β-ZrF4(100), reaction Zr* + 4 F* + pyridine(g) → Zr vacancy + ZrF4(py)(g) (py = pyridine) at a top Zr atom (originally bonded to 6 F), 1.54 nm² cell | RPBE//r²SCAN+rVV10 (remark: not checked against measurements) | overall reaction energy per atom removed: 0.01 eV
amorphous-state HfF4, reaction Hf* + 4 F* + Sn(acac)2(g) → Hf vacancy + HfF3(acac)(g) + SnF(acac)(g) at a top Hf atom (originally bonded to 6 F), 1.39 nm² cell | HSE06-D3(BJ)//r²SCAN+rVV10 (remark: r2SCAN+rVV10 missed its lab check on which materials etch; one site of one small amorphous model) | overall reaction energy per atom removed: 2.20 eV
YF3(010), reaction Y* + 3 F* + H(Me2amd)(g) → Y vacancy + YF2(Me2amd)(g) + HF(g) (Me2amd = N,N'-dimethylacetamidinate) at a top Y atom (originally bonded to 8 F), 1.66 nm² cell | ωB97M-V//r²SCAN+rVV10 (remark: r2SCAN+rVV10 missed its lab check on which materials etch) | overall reaction energy per atom removed: 6.64 eV
ZrF4(100) in the β phase, reaction Zr* + 4 F* + 3 HBr(g) → Zr vacancy + ZrFBr3(g) + 3 HF(g) at a top Zr atom (originally bonded to 6 F), 1.54 nm² cell | RPBE//r²SCAN+rVV10 (remark: r2SCAN+rVV10 missed its lab check on which materials etch) | overall reaction energy per atom removed: 1.35 eV
MnCl2 (10-14), reaction Mn* + 2 Cl* + 2 PMe3(g) → Mn vacancy + MnCl2(PMe3)2(g) at a top Mn atom (originally bonded to 5 Cl), 1.58 nm² cell | HSE06-D3(BJ)//r²SCAN+rVV10 (remark: not checked against measurements) | overall reaction energy per atom removed: 0.77 eV
F-covered monoclinic ZrO2(-111), 18.0 F atoms/nm², reaction Zr* + 4 F* + 3 Ga(NMe2)3(g) → Zr vacancy + ZrF(NMe2)3(g) + 3 GaF(NMe2)2(g) at a top Zr atom (originally bonded to already come out onto the surface, 6.4 Å from its site, and has 6 F), in a rebuilt form of the surface, 1.33 nm² cell | HSE06-D3(BJ)//r²SCAN+rVV10 (remark: r2SCAN+rVV10 missed its lab check on which materials etch; the surface has many rebuilt forms, and lower ones may exist; the surface is metastable, as it has a lower form) | overall reaction energy per atom removed: 3.76 eV
LaF3 (0001), reaction La* + 3 F* + Si(CH3)3(OCH3)(g) → La vacancy + LaF2(OCH3)(g) + SiF(CH3)3(g) at a top La atom (originally bonded to 9 F), 1.33 nm² cell | ωB97M-V//r²SCAN+rVV10 (remark: r2SCAN+rVV10 missed its lab check on which materials etch) | overall reaction energy per atom removed: 6.62 eV
GaF3(01-12) at its fivefold site, reaction Ga* + 3 F* + 2 NH3(g) → Ga vacancy + GaF3(NH3)2(g) at a top Ga atom (originally bonded to 5 F), 2.01 nm² cell | RPBE//r²SCAN+rVV10 (remark: not checked against measurements) | overall reaction energy per atom removed: 0.36 eV
fluorine-terminated bixbyite-type In2O3(111) with a F surface density of 3.4 nm⁻², reaction In* + 3 F* + SiBr4(g) → In vacancy + InF2Br(g) + SiFBr3(g) at a top In atom (originally bonded to 3 O and 3 F), 1.78 nm² cell | rev-vdW-DF2//r²SCAN+rVV10 (remark: r2SCAN+rVV10 missed its lab check on which materials etch) | overall reaction energy per atom removed: 4.20 eV
AlF3 (bulk) (R-3c), etch reaction AlF3(s) + HCl(g) → AlF2Cl(g) + HF(g) | r²SCAN+rVV10 | overall reaction energy per atom removed: 3.64 eV
ZnF2 (bulk) (P42/mnm), etch reaction ZnF2(s) + 2 Hacac(g) → Zn(acac)2(g) + 2 HF(g) | ωB97M-V//r²SCAN+rVV10 (remark: only r2SCAN+rVV10 has a lab check's verdict) | overall reaction energy per atom removed: 1.56 eV
fluorinated (010)-oriented beta-phase Ga2O3, fluorine areal density 11.6×10¹⁴ cm⁻², reaction Ga* + 3 F* + 2 H2(g) → Ga vacancy + GaH2F(g) + 2 HF(g) at a top Ga atom (originally bonded to 3 F and 2 O), 1.37 nm² cell | ωB97M-V//r²SCAN+rVV10 (remark: r2SCAN+rVV10 missed its lab check on which materials etch; the surface is metastable, as it has a lower form) | overall reaction energy per atom removed: 5.75 eV